HfVSi₂ (space group Pmmm)
functional: GGA-PBEsol
remark: doubtful: it includes the strain energy of another functional's geometry
energy of formation: -0.37 eV per atom

Hf4CN3 (space group Cmmm)
functional: GGA-PBE
energy of formation: -1.72 eV per atom